First-principles data

* ordered In<sub>0.5</sub>Al<sub>0.5</sub>P [P-4m2, tetragonal], point defect Te<sub>P</sub>, each chemical potential set to the energy per atom of the pure element: r2SCAN with HSE06 band edges (remark: not converged with the cell's size; not checked against measurements) formation energy for E<sub>F</sub> in the middle of the band gap 0.54 eV, favored charge state for the Fermi level at the gap center 1 e